BeClI (Immm, orthorhombic), temperature: 300, bands: hse06, carriers: holes, doping: 19; strained cells' levels (r2SCAN, without spin-orbit coupling); deformation potential constant for holes 1.5 eV
Pd2BrCl3 (P1), temperature: 300, bands: hse06, carriers: holes, doping: 19; strained cells' levels (r2SCAN, without spin-orbit coupling); deformation potential constant for holes 1.3 eV
GeP3SbSi (Pnma, orthorhombic), temperature: 300, bands: hse06, carriers: holes, doping: 19; strained cells' levels (r2SCAN, without spin-orbit coupling); deformation potential constant for holes 2.6 eV
KTaWN4 (I-4), temperature: 300, bands: hse06, carriers: holes, doping: 19; strained cells' levels (r2SCAN, without spin-orbit coupling); deformation potential constant for holes 2.6 eV
Ca2I2Po (R-3m, rhombohedral), temperature: 300, bands: hse06, carriers: holes, doping: 19; strained cells' levels (r2SCAN, without spin-orbit coupling); deformation potential constant for holes 2.1 eV
thorium oxide sulfide (P4/nmm, tetragonal), temperature: 300, carriers: holes, doping: 19; r²SCAN; deformation potential constant for holes 1.6 eV; high-frequency dielectric constant ε_∞ used in the AMSET calculation 6.7; ε_s (AMSET input) 24.8; polar phonon effective energy ħω_eff 49 meV; longitudinal modulus used as AMSET input 235 GPa
Be4S5Zn (Imm2, orthorhombic), temperature: 900, bands: hse06, carriers: holes, doping: 19; strained cells' levels (r2SCAN, without spin-orbit coupling); deformation potential constant for holes 3.3 eV
Li6MgO4 (R-3m, rhombohedral), temperature: 300, bands: hse06, carriers: holes, doping: 19; strained cells' levels (r2SCAN, without spin-orbit coupling); deformation potential constant for holes 2.8 eV
HTeY (P-6m2, hexagonal), temperature: 300, carriers: holes, doping: 19; r²SCAN; deformation potential constant for holes 1.8 eV; high-frequency dielectric constant ε_∞ used in the AMSET calculation 9.5; ε_s (AMSET input) 15.6; polar phonon effective energy ħω_eff 40 meV; longitudinal modulus used as AMSET input 146 GPa
BBe2CuS4 (Pc, monoclinic), temperature: 300, bands: hse06, carriers: holes, doping: 19; strained cells' levels (r2SCAN, without spin-orbit coupling); deformation potential constant for holes 1.7 eV
CoLiS2 (P-3m1, trigonal), temperature: 300, bands: hse06, carriers: holes, doping: 19; strained cells' levels (r2SCAN, without spin-orbit coupling); deformation potential constant for holes 1.1 eV
NaLiS (P4/nmm), temperature: 300, bands: hse06, carriers: holes, doping: 19; strained cells' levels (r2SCAN, without spin-orbit coupling); deformation potential constant for holes 2.6 eV
NaS2Sc (I4_1/amd, tetragonal), temperature: 300, bands: hse06, carriers: holes, doping: 19; strained cells' levels (r2SCAN, without spin-orbit coupling); deformation potential constant for holes 0.8 eV
KY2CuS4 (Cmcm), temperature: 300, bands: hse06, carriers: holes, doping: 19; strained cells' levels (r2SCAN, without spin-orbit coupling); deformation potential constant for holes 2.2 eV
BCuSSe (I2_12_12_1, orthorhombic), temperature: 300, bands: hse06, carriers: holes, doping: 19; strained cells' levels (r2SCAN, without spin-orbit coupling); deformation potential constant for holes 1.3 eV
KN4NaNb2 (I-4, tetragonal), temperature: 300, bands: hse06, carriers: holes, doping: 19; strained cells' levels (r2SCAN, without spin-orbit coupling); deformation potential constant for holes 2.8 eV
germanium diphosphide (Pnma, orthorhombic), temperature: 300, bands: hse06, carriers: holes, doping: 19; strained cells' levels (r2SCAN, without spin-orbit coupling); deformation potential constant for holes 2.1 eV
BaO6PbTi2 (P4mm, tetragonal), temperature: 300, bands: hse06, carriers: holes, doping: 19; strained cells' levels (r2SCAN, without spin-orbit coupling); deformation potential constant for holes 0.9 eV
LiRhS2 (P-3m1, trigonal), temperature: 300, bands: hse06, carriers: holes, doping: 19; strained cells' levels (r2SCAN, without spin-orbit coupling); deformation potential constant for holes 0.7 eV
β-magnesium dihydride (Pa-3, cubic), temperature: 300, carriers: holes, doping: 19; r²SCAN; deformation potential constant for holes 1.5 eV; high-frequency dielectric constant ε_∞ used in the AMSET calculation 4.1
3R beta-CuSCN (R3m), temperature: 300, bands: hse06, carriers: holes, doping: 19; strained cells' levels (r2SCAN, without spin-orbit coupling); deformation potential constant for holes 2.7 eV
Be2S3Zn (Cmc2_1, orthorhombic); strained cells' levels (r2SCAN, without spin-orbit coupling); deformation potential constant for holes 2.1 eV
defect chalcopyrite zinc gallium telluride (I-4, tetragonal), temperature: 300, bands: hse06, carriers: holes, doping: 19; strained cells' levels (r2SCAN, without spin-orbit coupling); deformation potential constant for holes 2.0 eV
diantimony tritelluride (P-3m1, trigonal), temperature: 600, carriers: holes, doping: 19; r²SCAN; deformation potential constant for holes 5.1 eV; high-frequency dielectric constant ε_∞ used in the AMSET calculation 26.4; ε_s (AMSET input) 108.3; polar phonon effective energy ħω_eff 18 meV; longitudinal modulus used as AMSET input 38 GPa
ClIZn (P4_2/nmc, tetragonal), temperature: 300, bands: hse06, carriers: holes, doping: 19; strained cells' levels (r2SCAN, without spin-orbit coupling); deformation potential constant for holes 1.9 eV
calcite-type indium(III) borate, temperature: 300, bands: hse06, carriers: holes, doping: 19; strained cells' levels (r2SCAN, without spin-orbit coupling); deformation potential constant for holes 1.2 eV
samarium oxysulfide (P-3m1, trigonal); r²SCAN; deformation potential constant for holes 3.6 eV; μ_h (AMSET, 300 K, second-best axis) 25 cm2/V·s
lutetium oxysulphide (P-3m1, trigonal), temperature: 300, carriers: holes, doping: 19; r²SCAN; deformation potential constant for holes 3.7 eV; high-frequency dielectric constant ε_∞ used in the AMSET calculation 4.9; ε_s (AMSET input) 13.6; polar phonon effective energy ħω_eff 54 meV; longitudinal modulus used as AMSET input 235 GPa
Tl2TeO3 (P3), temperature: 300, carriers: holes, doping: 19; r²SCAN; deformation potential constant for holes 1.9 eV; high-frequency dielectric constant ε_∞ used in the AMSET calculation 5.2
KN2Nb (I-42d, tetragonal), temperature: 300, bands: hse06, carriers: holes, doping: 19; strained cells' levels (r2SCAN, without spin-orbit coupling); deformation potential constant for holes 3.0 eV
KPtRbTe2 (Imm2, orthorhombic), temperature: 300, bands: hse06, carriers: holes, doping: 19; strained cells' levels (r2SCAN, without spin-orbit coupling); deformation potential constant for holes 1.0 eV
lithium iodide (P4/nmm, tetragonal), temperature: 300, bands: hse06, carriers: holes, doping: 19; strained cells' levels (r2SCAN, without spin-orbit coupling); deformation potential constant for holes 1.0 eV